r2SCAN run on NaLi3Pa4O12 [No. 204] finished: shortest Li–O distance = 2.13 Å, shortest Pa–O distance = 2.18 Å, shortest Na–O distance = 2.89 Å
r²SCAN+rVV10 run on Pr5C2Br9 [No. 14] finished: shortest C–C distance = 1.44 Å, shortest Pr–C distance = 2.33 Å, shortest Pr–Br distance = 2.96 Å
r2SCAN run on MgAlTiS4 [No. 74] finished: shortest Mg–S distance = 2.42 Å, shortest Al–S distance = 2.44 Å, shortest Ti–S distance = 2.49 Å
r2SCAN run on CoIr5 [No. 65] finished: shortest Co–Ir distance = 2.66 Å, shortest Ir–Ir distance = 2.67 Å